Simulation summary

AlSBr (space group P3m1) by RPA@r²SCAN → relative energy vs. the P21/m polymorph -2.17 meV per atom